Computed values

Formula, Symmetry, System, Method, Result
Al4As3GaP2, I-4m2, -, PBEsol+D3(BJ), formation enthalpy -0.40 eV atom⁻¹
CHf2N, C2/m, under 4.5 GPa, BLYP, calculated electronic band gap 0.00 eV
Sc3Mn2PtGe3, Amm2, no spin, DFT-r2SCAN, a-axis lattice constant 3.588 Å; c 6.798 Å; density 7.652 g/cm³; nearest-neighbor distance averaged over all atoms 2.546 Å
CdSbAs, P3m1, -, DFT-PBEsol, electronic DOS in a window of about ±0.2 eV centered on the Fermi energy 0.372 states/eV per atom; GH 23.62 GPa; Young's modulus (Voigt–Reuss–Hill average) 61.93 GPa; C11 90.11 GPa; C12 29.27 GPa; C13 43.75 GPa
Au4Pb, I4/mmm, -, DFT-r2SCAN, atomic volume 24.2 Å3/atom
AgIn2H7, R-3m, -, DFT-r2SCAN, density 5.160 g/cm³; nearest-neighbor distance averaged over all atoms 1.902 Å; a-axis lattice constant 3.816 Å; c 26.37 Å; d_avg (H site to first-shell neighbours) 2.349 Å
1T-titanium ditelluride, -, [11-20] axis strained uniaxially by +0.5%, r2SCAN+D3(BJ), "electronic DOS in a window of about ±0.2 eV centered on the Fermi energy 0.422 states/eV per atom; mean magnitude of the group velocity on the Fermi surface 4.009 10⁵ m/s; elastic strain energy 0.136 meV/atom; uniaxial stress (+ tensile, − compressive) 0.346 GPa"
Ge6Mo2NbSi2W, Imm2, -, MACE-MPA-0 (machine-learned potential), formation enthalpy -0.19 eV atom⁻¹